Calculated properties

WC gives Fe6AlGaSi4 [I4/mmm] (remark: doubtful: it includes the strain energy of another functional's geometry) an alloy formation enthalpy from the P4/mmm parent compounds Fe3AlSi2 and Fe3GaSi2 of 0.492 meV/atom.